First-principles data

- 2H-WSSe in P63mc: LDA volume 18.2 Å³/atom